DFT results

When the etch step (*O)2SiF2 + HF(g) + H2O(g) → (*O)SiF3 + *OH + H2O(g) (HF breaking the Si-O back bond, with H2O as the proton's relay) on α-quartz SiO2(0001) with 9.7 F per nm² (1.44 nm² cell) is calculated with RPBE//r2SCAN+rVV10 (remark: r2SCAN+rVV10 missed its lab check on barriers; a barrierless path may exist; the saddle may be that of another motion), the energy barrier from the adsorbed reactants to the transition state is 1.23 eV, the transition-state energy relative to the separated reactants is 0.99 eV and the transition-state energy relative to the adsorbed products is 0.86 eV.

We ran RPBE//r2SCAN+rVV10 on the reaction N-H* + Ti(C5Me5)(OMe)3 → N-Ti(C5Me5)(OMe)2* + MeOH (first ligand exchange) on β-Si₃N₄(0001) surface with 6.0 NH₂/nm² and 6.0 NH/nm² (1.50 nm² supercell) (remark: r2SCAN+rVV10 missed its lab check on barriers) and found that its E_a (from the adsorbed state) is 2.45 eV, its transition-state energy relative to the separated reactants is 2.79 eV, its transition-state energy relative to the adsorbed products is 1.11 eV and its overall ΔE‡ including the desorption step (greatest rise from any state to any that follows it) is 2.79 eV.

When the etch step (*Ge)(*GeH)GeF2 + HF(g) + HF(g) → (*GeH)GeF3 + *GeH + HF(g) (HF breaking the Ge-Ge back bond, with a second HF as the proton's relay; once the site has reacted with 1 HF) on H-covered Ge(110) with one adatom bound to each topmost Ge (1.36 nm² surface cell) is calculated with RPBE//r2SCAN+rVV10 (remark: r2SCAN+rVV10 missed its lab check on barriers; a higher saddle may lie on the way; the relay never takes the proton), the energy barrier from the adsorbed reactants to the transition state is 1.66 eV, the transition-state energy relative to the separated reactants is 1.19 eV and the E_a,rev (from an intermediate) is 1.98 eV.

We ran r2SCAN+rVV10 on the reaction O-H* + O-InMe2* → (O)2InMe* + CH4 (later ligand exchange; following O-H* + InMe3 → O-InMe2* + CH4; the grafted In is bonded to one O and one OH of the surface) on Si(100)-(2×1) with one Si–OH and one Si–H on every dimer (same-side OH ordering along the row) (1.18 nm² supercell) (remark: this method missed its lab check on barriers) and found that its energy barrier is 1.09 eV and its transition-state energy relative to the adsorbed products is 1.30 eV.

We ran r2SCAN+rVV10 on the etch step (*Ge)2SiCl2 + Cl2(g) → (*Ge)SiCl3 + *GeCl (Cl2 breaking the Si-Ge back bond; once the site has reacted with 1 Cl2) on Si0.5Ge0.5(100)-(2×1), with one Cl on each dimer atom (at the Si that starts bonded to Cl at 2.03, Cl at 2.09, Ge at 2.37 and Ge at 2.43 Å, whose 2.43 Å bond breaks, 1.22 nm² cell) (remark: this method missed its lab check on barriers; a lower path may exist; includes the strain of a crowded layer; one random arrangement of the alloy) and found that its energy barrier from the adsorbed reactants to the transition state is 0.51 eV, its transition-state energy relative to the separated reactants is 0.27 eV, its reverse activation energy is 2.59 eV and its overall reaction barrier, taken as the greatest climb from any state to one after it is 0.51 eV.